First-principles data

| Formula | System | Theory | Remark | ¹⁷O quadrupole coupling constant (C_Q) [MHz] |
|---|---|---|---|---|
| glassy InGaZnO4 | O atom (bonded to 4 Zn; 3.15 Å from the defect) at an O vacancy holding one H (charge +1; as H on metal; the missing O was bonded to 1 In, 1 Ga and 1 Zn; nearest metals Ga at 2.0 Å, Zn at 2.0 Å, In at 2.5 Å, Zn at 3.2 Å and In at 3.4 Å) | LAK on r2SCAN geometries | such values missed their lab check; a learned potential made the glass; the sign means little, as η is near 1 | -1.79 |